formula, space group, case, theory, remark, E_surf [J/m2]
MoPt2Si2Ge, Pmc21, "(010) surface, 9.3 Å film", SevenNet-0 (machine-learned potential), -, 1.56
K1 Na1 Se2 Zn1(001), C2/c, 10.8 Å thick film, HSE06 hybrid DFT, -, 0.25
GdAl2Si2, P-3m1, "(11-20) surface, 8.3 Å film", SevenNet-l3i5 (machine-learned potential), -, 1.00
Pt3 V2 Zn1(101), P4/mmm, 10.6 Å thick film, PET-OMat-S (machine-learned potential), -, 2.12
In1 Np2 Pt2(100), P4/mbm, 11.4 Å thick film, r2SCAN+SOC, doubtful: it includes the strain energy of another functional's geometry, 1.37
B1 Ga1 In1 Sb3(100), Imm2, 4.1 Å thick film, r2SCAN meta-GGA, -, 0.42
CaZnPtGe2, I-4m2, "(100) surface, 8.3 Å film", PET-OMat-S (machine-learned potential), -, 0.74
Ir3 Rh5(110), P4/mmm, 3.8 Å thick film, HISS, doubtful: it includes the strain energy of another functional's geometry, 3.00
NaO, Immm, "(010) surface, 14.5 Å film", r2SCAN+rVV10, -, 0.67
rock-salt ZrN(110), Fm-3m, 9.7 Å thick film, optB86b-vdW, doubtful: it includes the strain energy of another functional's geometry, 2.94
Al2 As2 Ga1 Sb1(010), Imm2, 12.4 Å thick film, DFT (PBEsol), -, 0.82
Co2 Si1 Ti1(110), Fm-3m, 6.0 Å thick film, vdW-DF2, doubtful: it includes the strain energy of another functional's geometry, 1.40
Mn2Au3Al, P4mm, "(110) surface, 9.5 Å film", MS-PBEl, doubtful: it includes the strain energy of another functional's geometry, 0.89
PdAg4Sn, C2/m, "(010) surface, 8.5 Å film", LDA (VWN), doubtful: it includes the strain energy of another functional's geometry, 1.18
C3 Si2 Ti1(11-20), P3m1, 4.7 Å thick film, r2SCAN meta-GGA, -, 2.56
Cs1 I3 Yb1(001), Pnma, 16.6 Å thick film, DFT (PBEsol), -, 0.20